Computed values

LDA run on Sc4CN3 in Pm-3m, No. 221 finished: density of states N(E) averaged over approximately EF ± 0.2 eV = 0.233 states/eV per atom, GH = 147.4 GPa, Hill-averaged Young's modulus = 357.6 GPa, c11 = 408.3 GPa, c12 = 107.8 GPa, c44 = 145.5 GPa
LAK run on NiRu2Si6 in I4/mmm, No. 139, on the lattice of Co2NiSi6 finished: density of states N(E) averaged over approximately EF ± 0.2 eV = 0.379 states/eV per atom
r2SCAN run on TiVC2 in P4/mmm, No. 123 finished: density of states N(E) averaged over approximately EF ± 0.2 eV = 0.416 states/eV per atom, mean Fermi speed = 4.514 10⁵ m/s
PBEsol run on CuCo in P6_3/mmc, No. 194, +1% biaxial strain in the (0001) plane finished: density of states N(E) averaged over approximately EF ± 0.2 eV = 0.978 states/eV per atom, mean Fermi speed = 3.198 10⁵ m/s, electron spin polarization in an energy window around EF = -64.38 %, maximum atom-resolved spin moment = 1.564 μB, E_strain = 2.621 meV per atom, ⟨σ∥⟩ (tension positive) = 4.368 GPa
vdW-DF-cx run on HfSiCSn in Pmm2, No. 25 finished: density of states N(E) averaged over approximately EF ± 0.2 eV = 0.721 states/eV per atom, mean Fermi speed = 3.397 10⁵ m/s
PBE run on BiNiO3 in P4mm finished: density of states N(E) averaged over approximately EF ± 0.2 eV = 0.337 states/eV per atom
r²SCAN+rVV10 run on Pt2FeMn in I-4m2, No. 119, -1.5% uniaxial strain along [001], other dimensions held finished: density of states N(E) averaged over approximately EF ± 0.2 eV = 0.494 states/eV per atom, mean Fermi speed = 4.358 10⁵ m/s, electron spin polarization in an energy window around EF = 42.55 %, maximum atom-resolved spin moment = 3.887 μB
PBE run on L10 CuNi (remark: doubtful) finished: density of states N(E) averaged over approximately EF ± 0.2 eV = 1.208 states/eV per atom
r²SCAN+rVV10 run on NbCrS4 in P-6m2, No. 187, +2.4% biaxial strain in the (0001) plane (remark: doubtful) finished: density of states N(E) averaged over approximately EF ± 0.2 eV = 0.558 states/eV per atom, E_strain = 15.75 meV per atom, ⟨σ∥⟩ (tension positive) = 5.527 GPa
TPSS run on famatinite Cu3SbS4, +3% biaxial strain in the (100) plane finished: density of states N(E) averaged over approximately EF ± 0.2 eV = 0.199 states/eV per atom
revTPSS run on BiSnSbSe4 in R3m, No. 160, +1% uniaxial strain along [0001] finished: density of states N(E) averaged over approximately EF ± 0.2 eV = 0.411 states/eV per atom
revTPSS run on WTa3C4 in Pmmm, No. 47 finished: density of states N(E) averaged over approximately EF ± 0.2 eV = 0.352 states/eV per atom